Calculations on La4SiAsSe2 (space group P2/m, #10) with r2SCAN+rVV10 yield an electric field gradient (EFG) V_zz at silicon nuclei of 0.31 ×10²¹ V/m², a Si-site field-gradient asymmetry parameter of 0.23, an electric field gradient (EFG) V_zz at arsenic nuclei of 1.49 ×10²¹ V/m², an As-site field-gradient asymmetry parameter of 0.48, a magnitude of e²qQ/h at the As site of 11.2 MHz and a highest As NQR frequency of 5.83 MHz.
Calculations on Fr3RhO3 (francium rhodium oxide) (space group P21/m, #11) with r2SCAN+rVV10 yield an electric field gradient (EFG) V_zz at rhodium nuclei of -41.2 ×10²¹ V/m² and a Rh-site field-gradient asymmetry parameter of 0.09.